Calculated properties

LaB₂O₄Cl [P1̄, triclinic] by r2SCAN -> rate of change of the band gap with pressure 88.9 meV/GPa, calculated band-gap deformation potential dE_g/d ln V -6.43 eV, calculated volume deformation potential of the minimum direct band gap -6.32 eV, hydrostatic bulk modulus 72.4 GPa
KTe₂F₉ [P1̄, triclinic] by r²SCAN+rVV10 -> elastic tensor component C24 2.1 GPa, elastic tensor component C25 -0.4 GPa, elastic tensor component C26 -1.7 GPa, elastic tensor component C34 3.6 GPa, elastic tensor component C35 3.0 GPa, elastic tensor component C36 1.3 GPa
FrBa₂Co₂F₉ [R3m, rhombohedral] by HSE06 -> calculated smallest direct gap 5.19 eV, calculated energy gap including spin-orbit interaction 5.13 eV
MgFeRh₂ [P4/mmm, tetragonal] by r2SCAN -> minimum iron–rhodium bond distance d_min 2.62 Å, minimum magnesium–rhodium bond distance d_min 2.62 Å
Pu2TcAu [P4/mmm] by r2SCAN -> minimum plutonium–technetium bond distance d_min 2.95 Å, minimum plutonium–gold bond distance d_min 3.19 Å
Ag₄AuF₅ [Immm, orthorhombic] by r2SCAN -> compression modulus 66 GPa
C₈H₈Br₂CdN₂S₂ [P1̄, triclinic] by HSE06 -> calculated electronic band gap 3.76 eV
Na2CaCeSe4 [P2/m] by HSE06 -> calculated electronic band gap 1.74 eV
NiPd₅Ga₂ [Pbam, orthorhombic] by r2SCAN -> orbital-resolved DOS at E_F for Ni 3d (eV⁻¹ per Ni atom) 1.27, orbital-resolved DOS at E_F for Pd 4d (eV⁻¹ per Pd atom) 0.27, orbital-resolved DOS at E_F for Ga 4s (eV⁻¹ per Ga atom) 0.14, orbital-resolved DOS at E_F for Ga 4p (eV⁻¹ per Ga atom) 0.21
Ag₅Au₃S₄ [P1, triclinic] by r2SCAN -> E_above_hull 35 meV/atom, atomisation energy per atom 3.14 eV atom⁻¹, density ρ 7.69 g/cc, formation energy per atom including spin-orbit coupling -0.101 eV atom⁻¹
Ag₂InGa₆ [C2/m, monoclinic] by r2SCAN -> energy width ΔE of the hyperbolic window 0.00 eV, average interband dielectric loss factor ε″ over the 800–2500 nm band 74
Hf2Ga3Al3 [Pmmm] by r2SCAN -> electronic density of states N(E_F) with SO coupling 0.41 per eV per atom
CsLi₂AcBi₂ [P3̄m1, trigonal] by r²SCAN+rVV10 -> electric field gradient V_zz at Cs -8.47 ×10²¹ V/m², (V_xx − V_yy)/V_zz at the Cs site 0.00, absolute value of eQV_zz/h at the cesium nucleus 0.703 MHz, highest-frequency Cs NQR line 0.151 MHz, electric field gradient V_zz at Li 0.22 ×10²¹ V/m², (V_xx − V_yy)/V_zz at the Li site 0.00
Cr5Rh6As [Immm] by r2SCAN -> atomic volume 13.7 Å³/atom
MnGaO₃ [Cmcm, orthorhombic] by r²SCAN+U -> K/G 2.34, longitudinal sound velocity 7.30 km/s, transverse speed of sound 3.81 km/s, average sound velocity 4.26 km/s, Debye characteristic temperature 580 K, minimum lattice contribution to the thermal conductivity 1.7 W/(m K)
Ba2Cu3ScO6 [P4/mmm] by r2SCAN -> electron band mass 1.10 mₑ